Simulation summary

Calculations on a neutral P-site vacancy (site 5 of 6) in Al7AsP6 in #160 (56-atom cell, chemical potentials of the pure elements) with LDA (remark: doubtful: it includes the strain energy of another functional's geometry) yield a formation energy E_f of 4.24 eV.
Calculations on neutral C on the B site in B2CV5 in #140 (32-atom cell, chemical potentials of the pure elements) with HSE06 (remark: doubtful: it includes the strain energy of another functional's geometry) yield a formation energy E_f of 0.16 eV.
Calculations on a neutral Sr-site vacancy in HfN4SrZr2 in #160 (32-atom cell, chemical potentials of the pure elements) with r2SCAN yield a formation energy E_f of 1.03 eV.
Calculations on a neutral Ta-site vacancy in GaPd9Ta2 in #123 (24-atom cell, chemical potentials of the pure elements) with r2SCAN yield a formation energy E_f of 1.51 eV.
Calculations on neutral interstitial K in AgF6KZr in #149 (27-atom cell, chemical potentials of the pure elements) with PET-OMat-S (machine-learned potential) yield a formation energy E_f of -1.96 eV.
With r2SCAN, we obtain for neutral Hg on the Te site (next to 1 Cd, 1 Hg and 2 Zn) in ordered Cd0.5Hg0.25Zn0.25Te in #6 (32-atom cell, chemical potentials of the pure elements) a formation energy E_f of 2.16 eV.
Calculations on a neutral Mg-site vacancy (site 1 of 3) in Cd2HgMg3S6 in #8 (36-atom cell, chemical potentials of the pure elements) with HSE06 (remark: doubtful: it includes the strain energy of another functional's geometry) yield a formation energy E_f of 6.92 eV.
With HSE06, we obtain for a neutral Si-site vacancy in Lu2O7Si2 in #92 (44-atom cell, chemical potentials of the pure elements) a formation energy E_f of 13.49 eV.
Calculations on a neutral Te-site vacancy in Cu2Te in #12 (24-site supercell, μ_Te at the Te-rich limit) with PET-MAD-S 1.6 (machine-learned potential) (remark: doubtful: it includes the strain energy of another functional's geometry) yield a formation energy E_f of 1.77 eV.
With PET-MAD-S 1.6 (machine-learned potential), we obtain for neutral C in an interstitial position in AgCu7 in #65 (32-site supercell, μ_Cu at the Cu-rich limit) a formation energy E_f of 2.08 eV.
With r2SCAN, we obtain for neutral C in an interstitial position in ordered Hf0.5Zr0.5Zn in #123 (32-atom cell, chemical potentials of the pure elements) a formation energy E_f of 0.08 eV.
Calculations on a neutral Rb-on-Fr antisite in Fr2RbGaF6 in Fm-3m (30-atom cell, from the pure elements) with PET-MAD-S 1.6 (machine-learned potential) yield a formation energy E_f of -0.05 eV.
With r2SCAN, we obtain for neutral N in an interstitial position in Ir6Nb7 in #166 (52-site supercell, μ_Ir at the Ir-rich limit) a formation energy E_f of -0.77 eV.
Calculations on a neutral Hf vacancy (site 4 of 4) in Hf3TiC2N2 in C2/m (48-atom cell, from the pure elements) with PBEsol yield a formation energy E_f of 2.70 eV.
Calculations on a neutral Al-site vacancy (4-fold site) in Al3MgSr in #119 (45-atom cell, chemical potentials of the pure elements) with PBEsol yield a formation energy E_f of 2.04 eV.
With PET-OMat-S (machine-learned potential), we obtain for neutral Sn on the Pd site (12-fold site) in GePd5Sn in #123 (28-atom cell, chemical potentials of the pure elements) a formation energy E_f of 1.37 eV.
Calculations on neutral O in an interstitial position in CoMo2Rh5 in #38 (32-atom cell, chemical potentials of the pure elements) with optPBE-vdW (remark: doubtful: it includes the strain energy of another functional's geometry) yield a formation energy E_f of 0.49 eV.
Calculations on neutral Ti on the In site (site 1 of 2) in CaIn2O6Ti in #146 (40-atom cell, chemical potentials of the pure elements) with r2SCAN+D3(BJ)-ATM (remark: doubtful: it includes the strain energy of another functional's geometry) yield a formation energy E_f of -3.32 eV.
With PBEsol, we obtain for a neutral As vacancy (site 4 of 4) in Ga2Al2PAs3 in Cm (32-atom cell, from the pure elements) a formation energy E_f of 3.62 eV.
Calculations on neutral S on the Te site (next to 4 Hg) in ordered Cd0.25Hg0.75S0.5Te0.5 in #38 (32-atom cell, chemical potentials of the pure elements) with HSE06 (remark: doubtful: it includes the strain energy of another functional's geometry) yield a formation energy E_f of 0.12 eV.
With PET-OMat-S (machine-learned potential), we obtain for a neutral Ga-on-Ag antisite in Ag2Ga3Al6 in R-3m (44-atom cell, from the pure elements) a formation energy E_f of 0.45 eV.
Calculations on a neutral Hg-site vacancy in ordered Cd0.5Hg0.25Zn0.25S in #82 (32-atom cell, chemical potentials of the pure elements) with r2SCAN yield a formation energy E_f of 3.23 eV.
Calculations on a neutral Cu-site vacancy in CuO6Ru2 in #136 (36-atom cell, chemical potentials of the pure elements) with r2SCAN yield a formation energy E_f of 2.38 eV.
With r2SCAN, we obtain for neutral Cu in an interstitial position in ordered Ba0.5Sr0.5Ga2O4 in #44 (28-atom cell, chemical potentials of the pure elements) a formation energy E_f of 2.96 eV.
Calculations on a neutral Nb vacancy in Nb2RuSi2 in C2/m (30-atom cell, from the pure elements) with PBEsol yield a formation energy E_f of 3.22 eV.
With r2SCAN, we obtain for a neutral Mg-site vacancy (site 1 of 3) in Ag6AlMg5 in #12 (24-atom cell, chemical potentials of the pure elements) a formation energy E_f of 1.31 eV.
Calculations on neutral Zr on the Bi site in Bi2RuZr6 in #157 (27-atom cell, chemical potentials of the pure elements) with optB86b-vdW (remark: doubtful: it includes the strain energy of another functional's geometry) yield a formation energy E_f of 1.80 eV.
Calculations on neutral Cd on the Sn site in ordered CdSn0.5Ge0.5As2 in #121 (32-atom cell, chemical potentials of the pure elements) with PBEsol yield a formation energy E_f of 0.70 eV.
Calculations on a neutral Co-on-V antisite in CaCo3V4O12 in Im-3 (40-atom cell, from the pure elements) with LDA (remark: doubtful: it includes the strain energy of another functional's geometry) yield a formation energy E_f of 4.24 eV.
Calculations on a neutral Al-site vacancy (site 3 of 5) in Al7Ba2Mg in #115 (30-atom cell, chemical potentials of the pure elements) with r2SCAN+SOC (remark: doubtful: it includes the strain energy of another functional's geometry) yield a formation energy E_f of 1.18 eV.
Calculations on a neutral Zr-site vacancy (8-fold site) in ScSn2Zr3 in #115 (24-atom cell, chemical potentials of the pure elements) with HSE06 (remark: doubtful: it includes the strain energy of another functional's geometry) yield a formation energy E_f of 0.99 eV.
Calculations on a neutral Ir-site vacancy (site 2 of 3) in Ir3Ti4 in #2 (28-site supercell, μ_Ti at the Ti-rich limit) with r2SCAN+SOC (remark: doubtful: it includes the strain energy of another functional's geometry) yield a formation energy E_f of 0.26 eV.